Computed values

## rhombohedral Bi2FeAlO6 [R3]
mBJ results
remark: not the ground state
largest spin moment on one atom: 4.126 μB